Q: What does binary-encounter-Bethe (BEB) theory on G0W0 levels//ωB97X-D3(BJ) give for gaseous HfCl3(OiPr) (name: trichloro(isopropoxo)hafnium) (remark: not checked against measurements)?
A: The total electron-impact ionization cross section Q_ion(100 eV) is 23.4 Å², the total electron-impact ionization cross section Q_ion(200 eV) is 18.4 Å², the total electron-impact ionization cross section Q_ion(500 eV) is 10.8 Å² and the total electron-impact ionization cross section Q_ion(1000 eV) is 6.50 Å².

Task: estimate the HSE result for extra O atom at an interstitial site near the amorphous Al₂O₃/amorphous In₃GaZn₂O₈ interface (in a-Al₂O₃ 2.2 Å from interface 1, nearest neighbours 1 Al + 1 In + 1 O when q = +2, 2 Al + 1 In when q = -2) (remark: one site in one model; this method missed its lab check).
Answer: isotropic HFCC (17O) of the atom with the largest spin population, charge state -1 -55.3 MHz

Task: estimate the ωB97X-D3(BJ) result for the gas-phase conversion of Ti(CH₃)Cl₃ to TiCl₃I via protonolysis by HI with release of CH₄.
Answer: ΔS_rxn at 298 K and 1 bar -13.7 J/(mol K) and zero-point energy difference (products minus reactants) 13.9 kJ/mol

Task: estimate the HSE06 on r²SCAN geometries result for He on an interstitial site at the Shockley partial with a 90° angle between Burgers vector and dislocation line in germanium (Ge) in Fd3̄m, no. 227 (Burgers vector 1/6⟨112⟩, line along ⟨110⟩, glide plane (111), core structure: glide set, with the double-period reconstruction, one defect per 16.1 Å of line) (remark: not checked against measurements; an electronic state is unsure).
Answer: thermodynamically stable defect charge state at the core, midgap Fermi level 0.00 e and most stable charge state in the bulk with the Fermi level at mid-gap 0.00 e